DFT results

Task: estimate the r2SCAN result for CaY3Si8 (P-4m2, #115).
Answer: shear modulus 34 GPa and modulus of elasticity 90 GPa

Task: estimate the r2SCAN result for WC-type NbN.
Answer: shear modulus 225 GPa and modulus of elasticity 551 GPa
Experiment gives NbN (hexagonal) a Young's modulus of 480 GPa. Experiment gives NbN (phase not stated) a shear modulus of 156 GPa (isotropic average).

Task: estimate the r2SCAN result for TiNi9Ge2 (Cmmm, #65).
Answer: shear modulus 93 GPa and modulus of elasticity 243 GPa

Q: What does r2SCAN+rVV10 give for WTe3O12 (R-3, #148)?
A: The shear modulus is 116 GPa and the modulus of elasticity is 254 GPa.

Q: What does r2SCAN give for L12 Pt3In?
A: The shear modulus is 68 GPa and the modulus of elasticity is 185 GPa.

Task: estimate the r2SCAN result for Ta8Ni7B6 (R-3, #148).
Answer: shear modulus 57 GPa and modulus of elasticity 158 GPa

Task: estimate the r2SCAN result for Ti2PtBe2 (P4/mbm, #127).
Answer: shear modulus 116 GPa and modulus of elasticity 283 GPa

Task: estimate the r2SCAN result for Ir2HfIn (I4/mmm, #139).
Answer: shear modulus 106 GPa and modulus of elasticity 273 GPa

Task: estimate the PBEsol result for Y2BiInTa2O12 (P2/c, #13).
Answer: shear modulus 58 GPa and modulus of elasticity 149 GPa

Q: What does r2SCAN give for Hf2ZrO3 (P-62m, #189)?
A: The shear modulus is 136 GPa and the modulus of elasticity is 340 GPa.

Task: estimate the r2SCAN+rVV10 result for Al2Si8C9O (P3m1).
Answer: shear modulus 161 GPa and modulus of elasticity 384 GPa

Q: What does r2SCAN give for MnTi3N4 (R-3m, #166)?
A: The shear modulus is 128 GPa and the modulus of elasticity is 327 GPa.